Simulation summary

Task: estimate the r2SCAN+rVV10 result for tetragonal Zr2Ni(110) on a zircon-type NbBO4(110) substrate.
Answer: shortest nearest-neighbour distance across the interface 2.10 Å and interface dipole Δ -2.96 eV

Task: estimate the r2SCAN+rVV10 result for I-4 InPS4(100) on Fmmm Rb2P3(011).
Answer: separation work 0.48 J m⁻², shortest nearest-neighbour distance across the interface 2.61 Å and interface dipole Δ 2.29 eV

Task: estimate the HSE06 with spin–orbit coupling result for Hg0.25Cd0.5625Mg0.1875Te/CdTe on CdTe(001).
Answer: band offset CBM(CdTe) − CBM(Hg0.25Cd0.5625Mg0.1875Te) 0.180 eV, band offset VBM(Hg0.25Cd0.5625Mg0.1875Te) − VBM(CdTe) 0.009 eV, computed energy gap of Hg0.25Cd0.5625Mg0.1875Te 1.077 eV and computed energy gap of CdTe 1.266 eV

Q: What does r2SCAN+rVV10 with HSE06 band edges give for B3 BeTe(110) with a L12 ScRh3(110) overlayer (remark: this method failed a lab check: a barrier's change between two metals on one substrate)?
A: The n-type Schottky barrier is 1.19 eV and the p-type Schottky barrier is 1.20 eV.